Q: What does r2SCAN+rVV10 give for polar orthorhombic (Pca21) HfO₂ with Sc on 12.5% of the cation sites and Nb on 12.5% of the cation sites (σ = 0, Hf₂₄Sc₄Nb₄O₆₄ SQS (one configuration), homogeneous P reversal through P4_2/nmc)?
A: The transition-state cell volume normalized per cation site is 33.01 Å^3 and the calculated E_gap (at the transition state) is 3.65 eV.

Task: estimate the r2SCAN ΔSCF result for an O atom (neighbours Ga at 1.95 Å (which has 6 O), In at 2.12 Å (5 O), Zn at 2.18 Å (5 O), In at 2.27 Å (5 O); 2.4 Å from the defect) at interstitial H (charge -1; as H on metal; nearest metals Zn at 1.8 Å, In at 1.8 Å, Ga at 2.5 Å, Ga at 3.1 Å and In at 3.2 Å) in a-In–Ga–Zn–O with cation ratio In:Ga:Zn = 2:2:1 (remark: not checked against measurements; a learned potential made the glass; usually not the lowest form at this charge; without the cell's charged background, about 0.2 eV higher per unit of positive charge).
Answer: O 1s core-level binding energy shift relative to the O average in the defect-free film -0.55 eV

Task: estimate the PBE0-D3(BJ) on r2SCAN+rVV10 geometries result for one Xe atom in OSG (SiCOH) with two methyl groups per three Si atoms (modeled as Si₂₇C₁₈O₄₅H₅₄) (remark: not checked against measurements; the glass is a bond-switching model).
Answer: solution energy E_sol at the lowest-energy site (gas-phase reference, negative = bound, median over 5 simulation cells) -0.25 eV

Q: What does LAK + Landauer transport give for the Σ3 (111)[1-10] symmetric tilt grain boundary in CsCl-type RhAl (remark: the same calculation in r2SCAN missed its lab check on pure metals' clean boundaries; may not be converged)?
A: The specific resistance is 1.22 fΩ m², the electron reflection coefficient R (mean) is 33.0 % and the Landauer conductance divided by cross-sectional area is 0.2717 ×10¹⁵ S/m².

Task: estimate the PBE0-D3(BJ)//ωB97X-D3(BJ) result for the gas-phase dissociative ionization e⁻ + phenol → C6H5O (SMILES Oc1[c]cccc1) + H⁺ + 2 e⁻.
Answer: E_th (thermochemical, 0 K) 18.29 eV

Task: estimate the ωB97M-V/SMD//B3LYP-D4 result for the aqueous cleavage of the Si-O bond of Si(OH)2-O in the ring Si(OH)2O(Si(OH)2O) (a cluster model of strained SiO2) by HF with H3O⁺ (3 more waters included explicitly, 1 mol dm⁻³ etchant with its components already associated, proceeds associatively) (remark: this method missed its lab check).
Answer: relative electronic energy of the pre-reactive complex (separated reactants set to zero) -47.4 kJ mol⁻¹, TS1 electronic energy relative to infinitely separated reactants (Si-F bond forming, 2 H transfers) -37.5 kJ mol⁻¹, ΔE_elec of the first intermediate (adduct) vs. separated reactants -81.8 kJ mol⁻¹, electronic energy of the second reaction intermediate (adduct) measured from the reactants at infinite separation -74.7 kJ mol⁻¹ and E_el(product complex) − E_el(separated reactants) -167.5 kJ mol⁻¹

Task: estimate the TASK result for an O vacancy near the interface of orthorhombic Hf0.5Zr0.5O2(100) on amorphous SiO2 (3.0 Å into the orthorhombic Hf0.5Zr0.5O2 from interface 2, at a site bonded to 2 Hf + 1 Zr) (remark: one site in one model; not converged with the cell's size; the same calculation in HSE06 missed its lab check).
Answer: (+1/0) charge transition level above the VBM of orthorhombic Hf₀.₅Zr₀.₅O₂ 4.33 eV

Task: estimate the r2SCAN+rVV10 result for one NO molecule in hydrogenated amorphous silicon carbide (SiC:H) with 42% H (modelled as Si40C44H60) (at one cell's lowest site, centred 2.18 Å from the nearest atom of the undisturbed glass, closest contact O to H 1.96 Å) (remark: not checked against measurements; the glass is a bond-switching model; the search can miss sites where the gas takes an electron or reacts).
Answer: incorporation energy relative to the isolated gas species (negative if bound) -0.03 eV and zero-point energy correction to the solution energy 0.05 eV

Q: What does PBEsol ΔSCF on r2SCAN geometries give for the N_O–Hᵢ center in zircon-type HfSiO₄ (charge 0, atom: N with 1 H at 1.03 Å, 1 Si at 1.70 Å and 2 Hf at 2.17 to 2.29 Å, part of the defect) (remark: such values missed their lab check)?
A: The ΔE_B(N 1s) relative to N_O (q = -1) is 2.09 eV.

Q: What does B2GP-PLYP-D3(BJ)//ωB97X-D3(BJ) give for the gas-phase DEA reaction e⁻ + NiO → Ni⁻ + O (remark: not checked against measurements; the double hybrid and the other functionals disagree; spin-contaminated)?
A: The E_th (thermochemical, 0 K) is 1.67 eV.

Task: estimate the B2GP-PLYP-D3(BJ)//ωB97X-D3(BJ) result for the gas-phase dissociative ionization e⁻ + Ta(NtBu)H2 → TaH2⁺ + NtBu + 2 e⁻ (remark: not checked against measurements).
Answer: E_th (thermochemical, 0 K) 14.06 eV

Q: What does HSE give for Ta5Ni4P4 in I4/m (r2SCAN structure)?
A: The average Fermi velocity is 4.12 ×10⁵ m/s.

Q: What does harmonic transition-state theory on rev-vdW-DF2 give for the surface reaction SiH₃N(C(CH₃)(NCH(CH₃)₂))(CH(CH₃)₂)(ads) → SiH₂N(C(CH₃)(NCH(CH₃)₂))(CH(CH₃)₂)(ads) + H(ads) on CoSi₂(111) (Si termination) (remark: this method missed its lab check on barriers)?
A: The log10 of the forward rate constant in s⁻¹ at 200 °C is 7.6, the log10 of the forward rate constant in s⁻¹ at 300 °C is 8.4, the log10 of the forward rate constant in s⁻¹ at 400 °C is 8.9, the log₁₀(k_−1/s⁻¹), reverse step, per site with θ = 1 for each reacting adsorbate, T = 300 °C is -3.6 and the log10 of the reaction probability per incident gas molecule at 300 °C is -2.7.

Task: estimate the ωB97M-V/SMD//B3LYP-D4 result for the third transition state in the aqueous cleavage of the Si-O bond of Si(OH)3-OSiH3 (a cluster model of SiO2) by water (helped by H2PO4⁻) (3 further explicit waters, etchant at 1 mol/L, associative path; at this point: Si-O breaks and H transfer).
Answer: Si(central)–O(leaving) Wiberg index 0.42, q_IAO(central Si) 1.86 e and IAO-derived partial atomic charge on the O being displaced -0.92 e

Q: What does r2SCAN+rVV10 give for the reaction [C4H6O2]H* + RuO4 → [C4H6O2]ORuO2(OH)* at a full inhibitor layer of butanoic acid (bound by nPrCOOH + OH* → C4H7O2* + H2O; 3.4 per nm²) on amorphous SiO₂ surface bearing 4.1 OH groups per nm² (lateral cell area: 1.45 nm²) (remark: one patch of a glass that a learned potential made; the slab has a lower form)?
A: The interatomic distance between the reacting hydrogen and oxygen atoms at the transition state is 1.15 Å, the interatomic distance between the reacting carbon and oxygen atoms at the transition state is 2.47 Å and the interatomic distance between the reacting carbon and hydrogen atoms at the transition state is 1.43 Å.

Q: What does r²SCAN give for an O atom (bonded to 4 In; 2.67 Å from the defect) at interstitial H (charge +1; as a hydroxyl; nearest metals In at 2.5 Å, In at 2.6 Å, In at 2.8 Å, In at 2.9 Å and In at 2.9 Å) in amorphous indium gallium oxide with an atomic In:Ga ratio of 3:1 (remark: such values missed their lab check; a learned potential made the glass)?
A: The NQCC C_Q for ¹⁷O is 3.50 MHz and the EFG tensor asymmetry is 0.05.

Q: What does rev-vdW-DF2 give for the reaction H2* → 2 H* on Mo(110) precovered with 2.3 PhEt per nm² (1.75 nm² cell, PhEt: ethylbenzene)?
A: The stretched H–H distance of the dissociating bond in the transition state is 1.06 Å, the abs(ν_imag) at the TS, rigid slab is 713 cm^-1, the Bader charge on the adsorbate in the transition state (net) is -0.34 e and the zero-point vibrational energy correction to the forward reaction barrier is -0.07 eV.

Task: estimate the PBE0-D3(BJ)//ωB97X-D3(BJ) result for the gas-phase dissociative ionization e⁻ + Co(tmeda) → Co + tmeda⁺ + 2 e⁻ (tmeda: tetramethylethylenediamine) (remark: not checked against measurements; a ground state's spin is unsure).
Answer: E_th (thermochemical, 0 K) 7.77 eV

Task: estimate the LC-ωPBE result for a Ga dangling bond back-bonded to three N atoms near the interface of SiO₂ on the polar faces of Al₀.₂₅Ga₀.₇₅N (0.6 Å into the Al0.25Ga0.75N from interface 1, the metal face, (0001), of Al0.25Ga0.75N against SiO2, total charge 0, reaction: among the atoms of Ga• + HF, a step that breaks O-H and forms O-H) (remark: one path at one site in one model; a more direct path may be much lower; not checked against measurements).
Answer: E_TS − E(DB⁰) − E(HF, gas) 0.33 eV

Task: estimate the LC-ωPBE-D3(BJ)/SMD//B3LYP-D4 result for Ge-Si bond oxidation in SiGe (modeled as a GeH(SiH₃)₂-SiH₃ cluster) by peracetic acid (PAA) in aqueous solution (+3 explicit H2O, 1 M etchant, 1-step oxidation) (remark: this method missed its lab check).
Answer: Gibbs free energy of the reactant complex relative to the separated reactants at 25 °C 18.6 kJ mol⁻¹, Gibbs energy of the transition state relative to the separated reactants (Ge-O forms, Si-O forms, Ge-Si breaks, O-O breaks and H transfer, 25 °C) 130.3 kJ/mol and product-complex free energy at 25 °C, referenced to the free reactants -389.0 kJ mol⁻¹

Q: What does PBEsol + Kubo-Greenwood give for a random distribution of Al on the Ti sublattice of Ti in P6₃/mmc, No. 194 (concentration of 6.2 per 100 host sites, no thermal vibrations, isotropic average) (remark: not checked against measurements)?
A: The electrical resistivity in the T → 0 limit is 91.4 micro-ohm cm and the residual electrical resistivity normalized by defect concentration is 15 μΩ cm per % of sites.

Task: estimate the transition-state theory on CCSD(T)//PBE0-D3(BJ) with Lindemann falloff result for the gas-phase reaction AlH(CH3)Br → Al(CH3) + HBr (remark: the same calculation in ωB97M-V missed its lab check on main-group rates).
Answer: log10 k(T, p) in s⁻¹ for T = 300 °C, p = 100 Pa, bath gas N₂ -12.5

Task: estimate the r²SCAN result for Zn on Al's site in RuAl in Pm-3m (remark: not checked against measurements).
Answer: dissolution energy of Zn with elemental bulk Zn and Al as reference states 1.74 eV

Task: estimate the HSE06 on r2SCAN geometries result for an O atom (bonded to 3 Ga; 2.63 Å from the defect) at interstitial H (charge +1; as a hydroxyl; nearest metals Ga at 2.4 Å, Ga at 2.5 Å, Ga at 2.7 Å, Ga at 3.1 Å and Ga at 3.3 Å) in amorphous Ga₂O₃ (remark: such values missed their lab check; a learned potential made the glass; includes a lasting rearrangement of the glass).
Answer: NQCC C_Q for ¹⁷O 5.79 MHz

Task: estimate the B2GP-PLYP-D3(BJ)//ωB97X-D3(BJ) result for the gas-phase ion-pair formation e⁻ + Fe(acac)2 → Fe(acac)⁺ + acac⁻ + e⁻ (acac: acetylacetonato) (remark: not checked against measurements).
Answer: E_th (thermochemical, 0 K) 8.35 eV

Task: estimate the scalar-relativistic CCSD(T) result for an isolated pair of neutral As and Cs atoms (lowest electronic state found, classical scattering by the repulsive part of the potential, by centre-of-mass energy) (remark: not checked against measurements).
Answer: diffusion cross section at 100 eV 5.28 Å² and diffusion cross section at 300 eV 3.22 Å²

Q: What does optB88-vdW on rev-vdW-DF2 geometries give for an ordered monolayer of the alcohol C12H26O (R-OH → RO* + ½ H2, R = dodecyl) on unmodified copper (111) (coverage 3.64 molecules nm⁻², 1 per surface cell) (remark: not checked against measurements)?
A: The grafting energy per molecule from the vapour onto the ungrafted surface (favourable when negative) is -1.60 eV.

Q: What does GGA-PBEsol give for Sc replacing Al at the coincidence interface between Al₃Sc(111) and Ti(0001) (one antisite per 0.87 nm² of interface, 1:4 surface-cell match, rotation angle 0°, Ti under -1.6% and -1.6% in-plane strain) (remark: the same calculation in r2SCAN missed its lab check; an idealized interface, with no sites tried inside the Ti; the conductor would break within itself first)?
A: The Rice–Wang strengthening energy per antisite atom on the Al₃Sc fracture surface (positive if strengthening, negative if embrittling) is -0.35 eV.

Task: estimate the r²SCAN result for (111) cleavage through a layer of interstitial H in C in Fd3̄m, No. 227 (18.24 H atoms/nm² (1 per primitive in-plane cell), charge-neutral supercell, cleaved between atomic layers 1.54 Å apart) (remark: the electronic state may change as the cut opens; the guests by themselves already part the crystal; on a k-mesh that may miss the band edges).
Answer: calculated bandgap at a rigid opening displacement of 0.25 Å 1.04 eV, calculated bandgap at a rigid opening displacement of 0.45 Å 1.07 eV, calculated bandgap at a rigid opening displacement of 0.65 Å 1.10 eV, calculated bandgap at a rigid opening displacement of 0.9 Å 1.13 eV, calculated bandgap at a rigid opening displacement of 1.4 Å 1.15 eV and calculated bandgap at a rigid opening displacement of 2.2 Å 1.29 eV

Q: What does ωB97X-V give for the MoOF₄ + AlH(CH₃)₂ → MoH(O)F₃ + Al(CH₃)₂F ligand-exchange transition state in the gas phase (step 2 of the 2-step path with 2S+1 = 1)?
A: The r_Mo–F (bond cleaved in the reaction) is 2.19 Å, the Mo-F Mayer bond order (bond broken by the reaction) is 0.29, the r_Al–H (bond cleaved in the reaction) is 2.11 Å, the Al-H Mayer bond order (bond broken by the reaction) is 0.11, the r(Mo–H) for the bond made in the reaction is 1.71 Å and the Mo-H Mayer bond order (bond formed by the reaction) is 0.84.

Task: estimate the rev-vdW-DF2//r2SCAN+rVV10 result for the reaction Sn(hfac)2* + F* + Hhfac(g) → Sn(hfac)3* + HF(g) at a top Sn atom (originally bonded to 5 O and 1 F) on fluorinated rutile SnO₂(110) surface with F coverage of 9.3 nm⁻² (lateral cell area of 1.29 nm²) (remark: not checked against measurements; a state may be metastable; crowded by its periodic images; sensitive to the slab's thickness).
Answer: reaction energy of ligand uptake 0.24 eV

Q: What does PBEsol ΔSCF on r2SCAN+rVV10 geometries give for an F atom (bonded to C, and to Al of the surface) of intact adsorbed CF4 on bare (0001) surface of α-Al₂O₃ (adsorption density 0.73 nm⁻²) (remark: not checked against measurements)?
A: The F 1s XPS chemical shift referenced to the F atom bonded to C in the free CF₄ molecule is -0.25 eV.